- otherwise H-passivated (110) surface of Si, band of the Si-H stretch of SiH bonded to three Si (one mode per cell) beside the reacting site before the step SnH4(g) → SnH3* + H* (at two bonded surface atoms (bare Si and bare Si)), cell area 1.3 nm²: PBEsol (remark: not checked against measurements; rough, from few k-points) IIR per cell (in-plane, x + y) 83 km/mol
- aluminium nitride (P63mc), ordered alloy with boron at a site fraction x = 1/4 on the aluminum sublattice, wurtzite structure, neutral Al3BN4 cell of symmetry Cm, B fills whole (0001) planes, in tension along [0001], other stresses relaxed: r2SCAN (remark: not checked against measurements; the cell distorts with no load, and only one orientation of that was followed; B has broken a bond, so the cell is no longer wurtzite; earlier instabilities weren't tested) ideal tensile strength (ITS, first local maximum in true stress) 54.4 GPa, engineering strain corresponding to the ideal tensile strength 17.5 %, ideal tensile strength change (σ_alloy − σ_host)/σ_host 27.3 %